SrAg₂Te₂ (Pnma) by r2SCAN+rVV10 -> average Bader volume of Ag 21.6 Å3, average Bader volume of Sr 21.3 Å3, average Bader volume of Te 38.5 Å3
Ba₂ZnSn₃ (Fmmm) by r2SCAN -> unscreened Drude plasma frequency ħω_p 2.97 eV, minimum Drude plasma frequency over polarization directions 1.28 eV, first (lowest) plasmon energy 10.48 eV, fraction of incident sunlight absorbed by an opaque specimen 54 %, daylight transmission at 10 nm thickness 28 %, hyperbolic spectral bandwidth Δ(ħω) 0.00 eV
Sc4AsP3 (Cmmm) by r2SCAN -> volume-normalized absorption cross section of a small nanosphere in water (400–700 nm) 13 μm²/μm³, volume-normalized absorption cross section of a small nanosphere in water (700–1350 nm) 3.9 μm²/μm³
Rb₂CaCeS₄ (P2/m) by r2SCAN+rVV10 -> energy above the convex hull 4 meV atom⁻¹, atomisation energy per atom 4.55 eV/atom, theoretical density 3.56 g/cc
Zr₂NiCu (Pm) by r2SCAN -> formation energy from the elements -0.28 eV/atom
SrAg2CoF8 (P1) by r2SCAN+U -> energy above the convex hull 26 meV atom⁻¹, theoretical density 5.18 g/cc
MgAu₈Al₂ (P1̄) by r2SCAN -> average Bader volume of Mg 5.9 Å3, average Bader volume of Au 21.7 Å3, average Bader volume of Al 6.0 Å3
CsCaPS₄ (P2₁/m) by r2SCAN+rVV10 shifted to the HSE06 gap -> refractive index at 589 nm at 44° to the c axis 2.10, refractive index nb at 589 nm 2.12, 589 nm refractive index along an indicatrix axis inclined at 25° to a 2.15
Tl₃Mn₂SnF₉ (P3̄m1) by r2SCAN+U -> Tl 6s orbital occupancy per atom 1.9, DOS-weighted average of E − E_VBM over occupied Tl 6s states -4.25 eV, Tl 6p orbital occupancy per atom 0.5, DOS-weighted average of E − E_VBM over occupied Tl 6p states -4.83 eV, Mn 3d orbital occupancy per atom 5.1, DOS-weighted average of E − E_VBM over occupied Mn 3d states -2.24 eV
Ta₄Mn₂N (Fd3̄m) by r2SCAN -> net spin moment 0.00 μB/atom
K3GaTe3 (P21/c) by r2SCAN+rVV10 -> mean atomic volume 36.8 Å³/atom
Sr₃Mg₂Au₃In (Amm2) by r2SCAN -> hyperbolic spectral bandwidth Δ(ħω) 0.00 eV, mean imaginary dielectric constant ε₂ due to interband transitions at wavelengths of 800 to 2500 nm 37
KGaHfCl₆ (P3̄1c) by r2SCAN+rVV10 -> absolute value of the nuclear quadrupole coupling constant of gallium 4.18 MHz, maximum gallium nuclear quadrupole resonance (NQR) frequency 2.09 MHz, Vzz at the Hf nucleus 0.65 ×10²¹ V/m², EFG asymmetry parameter η at the Hf site 0.00, absolute value of the nuclear quadrupole coupling constant of hafnium 53.3 MHz, maximum hafnium nuclear quadrupole resonance (NQR) frequency 11.4 MHz
K₂TlScCl₆ (R3) by r2SCAN + SOC -> spin splitting ΔEVB 0.00 meV, conduction-electron spin splitting 17 meV, linear spin-splitting coefficient of the conduction band 0.19 eV Å
Sc₂MoMn (P4mm) by r2SCAN -> hyperbolic spectral bandwidth Δ(ħω) 0.00 eV, mean imaginary dielectric constant ε₂ due to interband transitions at wavelengths of 800 to 2500 nm 43
La₃CuAl₂O₉ (P3̄m1) by r2SCAN -> net spin moment 0.00 μB/atom
Tl2F5 (C2/c) by r2SCAN -> position of the reflectivity dip 540 nm, minimum reflectance of the dip 0.0 %
Ni₆RuGa (Fmmm) by r2SCAN -> orbital-resolved DOS at EF for Ni 3d (eV⁻¹ per Ni atom) 0.89, orbital-resolved DOS at EF for Ru 4d (eV⁻¹ per Ru atom) 1.05, orbital-resolved DOS at EF for Ga 4s (eV⁻¹ per Ga atom) 0.069, orbital-resolved DOS at EF for Ga 4p (eV⁻¹ per Ga atom) 0.16
BaNiCuSb₂ (I4̄m2) by r2SCAN -> plasma frequency ωp 3.67 eV, r.m.s. Fermi speed 5.70 ×10⁵ m/s, product of resistivity and mean free path 21.5 ×10⁻¹⁶ Ω m², smallest principal plasma frequency 3.02 eV, plasma frequency along the direction where it is highest 3.95 eV, ρ × λ (best axis) 19.0 ×10⁻¹⁶ Ω m²
HfZr₂Cu₄Si₄ (Immm) by r2SCAN -> average net Bader charge per Hf atom 1.54 e, average net Bader charge per Zr atom 1.55 e, average net Bader charge per Cu atom -0.40 e, average net Bader charge per Si atom -0.76 e
BaAg8S5 (P21/m) by r2SCAN shifted to the HSE06 gap -> static index of refraction (electronic only) 2.80, electronic part of the relative permittivity (εel) 7.84, real refractive index (589 nm) 3.27, Δn(λ → ∞) 0.063, birefringence at 589 nm 0.114, direct absorption onset at α = 1 μm⁻¹ 2.08 eV
Rb3Sm2YTe6 (C2/m) by r2SCAN+rVV10 shifted to the HSE06 gap -> static index of refraction (electronic only) 2.47, electronic part of the relative permittivity (εel) 6.10, real refractive index (589 nm) 2.77, Δn(λ → ∞) 0.157, birefringence at 589 nm 0.287, direct absorption onset at α = 1 μm⁻¹ 2.79 eV
Li₂SrCu₂As₂ (R3̄m) by r2SCAN -> product of resistivity and electron mean free path along the least favourable axis 105 ×10⁻¹⁶ Ω m²
AgSeF₅ (Pnma) by r2SCAN+rVV10 -> hole effective mass along the c axis 6.2 m_e, mh* along b 24 m_e
SnIrO4 (Cmmm) by r2SCAN -> B/G ratio 2.63, longitudinal wave velocity 6.26 km/s, transverse sound velocity 3.14 km/s, mean sound velocity vm 3.52 km/s, TD 465 K, amorphous limit of the lattice thermal conductivity 1.4 W m⁻¹ K⁻¹
Sc3PtGa2 (P4/mmm) by r2SCAN -> NN Sc–Pt separation 2.84 Å, NN Sc–Ga separation 2.89 Å
V₃O₄F₂ (P1̄) by r2SCAN+U -> formation energy from the elements -2.71 eV/atom
ScAsSe (I4/mmm) by r2SCAN -> average Bader volume of Sc 10.9 Å3, average Bader volume of As 21.7 Å3, average Bader volume of Se 26.5 Å3
Eu₂Co₂GeC (Immm) by r2SCAN -> NN Co–C separation 1.76 Å, NN Co–Ge separation 2.37 Å, NN Eu–C separation 2.65 Å
CaYPS (R3m) by r2SCAN -> mean atomic volume 23.3 Å³/atom
Mg3Au4Al (P4/mmm) by r2SCAN -> intensity reflection coefficient at 450 nm 86 %, intensity reflection coefficient at 550 nm 86 %, intensity reflection coefficient at 633 nm 84 %, intensity reflection coefficient at 650 nm 83 %
double perovskite Sr₂ZnMoO₆ (I4/m) by r2SCAN -> electron mass m* in the basal (ab) plane 2.5 m_e, me*[001] 1.4 m_e